Computed values

- Hf3FePt12 (P4/mmm), Zr substituting for Hf (site 1 of 2), 1 in 6: r²SCAN density of states N(E) averaged over approximately E_F ± 0.4 eV 0.388 states/eV per atom, degree of spin polarisation around E_F -24.64 %, M_tot per cell 10.25 μB, largest local spin magnetic moment μ_spin 3.707 μB
- tetragonal erbium cobalt germanide (ErCo2Ge2) (I4/mmm): MACE-MPA-0 (machine-learned potential) E_f -0.60 eV/atom
- K2NiF4-type Ca2O4Si (I4/mmm), calcium-site barium, substituted fraction x = 1/10: r²SCAN calculated largest E_g near the Fermi energy 4.750 eV, calculated HOMO-LUMO energy gap ΔE_HL 4.750 eV
- rhombohedral yttrium nitride (Y3N2) (R-3m), (11-20) slab, film thickness 5.2 Å: r²SCAN surface formation energy 1.55 J m-2
- Ti3Co (C2/m): r²SCAN density of states N(E) averaged over approximately E_F ± 0.4 eV 1.145 states/eV per atom
- SrCaTi2O6 (I-42m), neutral Ti vacancy, 40-atom cell: GGA-PBEsol M_tot per cell 3.997 μB, largest local spin magnetic moment μ_spin 0.362 μB
- CuAg2InTiSe4 (P-42m): r²SCAN volume per atom 26.7 Å³ per atom
- AlVO4 (C2/m), Sn substituting for V, 1 in 6: HSE06 (remark: doubtful) calculated largest E_g near the Fermi energy 2.166 eV
- tetragonal RuRhPt2Al4 intermetallic (P4mm), neutral aluminum vacancy defect (next to 8 Pt), supercell size: 32 atoms: GGA-PBEsol density of states N(E) averaged over approximately E_F ± 0.4 eV 0.300 states/eV per atom
- orthorhombic scandium indium gallium nitride (Sc3InGaN5) (Imm2): PET-MAD-S 1.6 (machine-learned potential) volume per atom 11.3 Å³ per atom
- orthorhombic CaGeO3 perovskite, germanium-site vanadium, substituted fraction x = 1/8: AM05 (remark: doubtful) calculated largest E_g near the Fermi energy 2.139 eV
- monoclinic hafnium zirconium titanium telluride (Hf2ZrTiTe8) (C2/m): r2SCAN+rVV10 E_f -0.96 eV/atom
- monoclinic NbRh intermetallic (P2_1/m): r²SCAN a 2.823 angstrom, b-axis length 4.606 angstrom, unit-cell parameter c 4.906 angstrom, theoretical density 10.27 g/cm^3, mean nearest-neighbour (NN) spacing 2.612 angstrom, cell angle beta (conventional cell) 96.65 °
- CaMgO4 (P21/c): r2SCAN+rVV10 calculated energy band gap 4.21 eV
- InGa3Al3N7 (Cm): PET-OMAD-S (machine-learned potential) bulk modulus K 178 GPa
- Ti3MoRuCo (P4mm), Nb substituting for Mo, 1 in 4: HSE06 energy of substitution 0.53 eV
- triclinic F2NbS2 (P-1), freestanding sheet, number of layers: 1: HISS electron affinity 3.23 eV
- monoclinic indium gallium phosphide (In2GaP3) (P2_1): r²SCAN a 4.049 angstrom, b-axis length 6.672 angstrom, unit-cell parameter c 10.77 angstrom
- Ca2MgAu4Ga3 (P-4m2), Li substituting for Au (site 1 of 3), 1 in 16: r²SCAN density of states N(E) averaged over approximately E_F ± 0.4 eV 0.447 states/eV per atom
- Heusler Ag2InSc: r²SCAN density of states N(E) averaged over approximately E_F ± 0.4 eV 0.370 states/eV per atom
- Ga3AlNP3 (P3m1): r²SCAN a 3.700 angstrom, unit-cell parameter c 12.17 angstrom
- La2Rh4GaSn3 (C222), As substituting for Sn (4-fold site), 1 in 9: r2SCAN+SOC density of states N(E) averaged over approximately E_F ± 0.4 eV 0.632 states/eV per atom
- hexagonal C4HfSiTi6 (P-6m2), titanium-site silver (site 2 of 3), substituted fraction x = 1/24: GGA-PBEsol density of states N(E) averaged over approximately E_F ± 0.4 eV 0.453 states/eV per atom
- TiCu2Al (P2/m), neutral Al-on-Cu antisite (next to 4 Al, 6 Cu and 2 Ti), 36-atom cell, from the pure elements: r²SCAN E_form -0.58 eV